[DFT-PBEsol] Ge2Mg2S3Te (Cm, monoclinic): me* = 0.35 m_e
[DFT (LDA)] intermetallic LiVPtHg (F-43m, cubic): me* = 0.45 m_e
[TASK] C12H12S4 (P21/c, monoclinic), external pressure of 2 GPa (remark: doubtful): me* = 6.56 m_e
[DFT-r2SCAN] AgNbO3 (silver niobium oxide) (R-3, rhombohedral): me* = 1.81 m_e
[TASK] Ag2GeSTe2 (Cmc21, orthorhombic): me* = 0.14 m_e
[r2SCAN+rVV10] 1T-SnSe2 (P-3m1): me* = 0.32 m_e; vs observed: electron mass 2.9 m_e (trigonal, density-of-states)
[DFT-PBEsol] AgAlS2 (silver aluminum disulfide) (Pna21, orthorhombic), under uniaxial strain of -1.5% in the [001] direction: me* = 0.21 m_e
[r2SCAN+rVV10] Pb4Sb6S13 (P1, triclinic): me* = 0.37 m_e